First-principles data

At the HSE06@PBE level, a (0001) slab of α-gallium(III) oxide (t_film = 4.5 Å) shows a calculated band gap of 4.11 eV. Measurements on bulk Ga2O3 (α, corundum, R-3c) find a band gap of 5.1 eV. At the SevenNet-l3i5 (machine-learned potential) level, monoclinic Ga4In2AsP5 [Cm] shows a longitudinal speed of sound in a polycrystal of 4.987 km/s, a transverse speed of sound in a polycrystal of 2.863 km/s and an elastic Debye temperature of 332.5 K. At the PET-MAD-S 1.6 (machine-learned potential) level, InAl3P2Sb2 [Pmm2] shows a formation energy of -0.37 eV/atom. According to PBE, a (100)-cut slab of intermetallic GaAl3 (parent-cubic {211} orientation, thickness of about 13 Å, with replacement of the outermost gallium by silicon) has a mean distance to the nearest neighbour of 2.753 Å, a height between the outermost atoms of 11.82 Å and a distance from a replaced site to the nearest atom of the rest of the film of 2.662 Å.